Calculated properties

Crystal	System	Functional	Remark	Result
OH-bearing a-SiO2 + 5.5 HCl(ads)/nm² in a rearranged geometry	removal of one surface atom as H2O(g), A = 1.45 nm² per surface cell	RPBE//r2SCAN+rVV10	not checked against measurements; a rebuilt layer, which a real surface needn't reach; an upper bound; one patch of a glass that a learned potential made	minimum removal energy over the sites sampled, any ligands coming from the surface 0.43 eV
amorphous InGaZnO4 of low density (5.53 g/cm³)	hydroxyl's O at interstitial H (charge -1; with two electrons trapped on metals)	HSE06 ΔSCF on r2SCAN geometries	a learned potential made the glass; without the cell's charged background, about 0.2 eV higher per unit of positive charge; some sites may ionize in a larger cell; some sites aren't minima in HSE06; most sites include a lasting rearrangement of the glass; most sites are probably less stable than at charge +1	ΔEB(O 1s) relative to the O average in the defect-free film (mean of 32 sites) 1.02 eV; O 1s chemical shift with respect to the average O 1s binding energy in the defect-free film, lowest of 32 sites -0.05 eV; O 1s chemical shift with respect to the average O 1s binding energy in the defect-free film, highest of 32 sites 2.47 eV; O 1s core-level binding energy shift relative to the O average in the defect-free film, averaged over the 5 sites bonded to 1 Ga and 1 Zn 1.33 eV; ΔEB(O 1s) relative to the O average in the defect-free film (mean of the 3 sites coordinated to 2 In) 0.45 eV; ΔEB(O 1s) relative to the O average in the defect-free film (mean of the 3 sites coordinated to 3 In) 0.60 eV
amorphous HfO2 film on amorphous Al2O3	O atom (bonded to 1 Al at 1.78 Å and 3 Hf at 2.02 to 2.76 Å; 2.2 Å from the defect's centre; 0.5 Å into the amorphous HfO2 from the interface) at an O vacancy (charge 0; 1.7 Å into the amorphous HfO2 from the interface) in a stack	HSE06 ΔSCF	atoms' shifts narrowly missed their lab check; one small model of the interface	O 1s core-level shift (CLS) referenced to the same atom in the defect-free cell 0.00 eV
I2 stacking fault on (0001) in a random wurtzite Ga0.75In0.25N alloy	segregation-free	DFT-r2SCAN	this method missed its lab check	areal fault energy 59.4 mJ/m²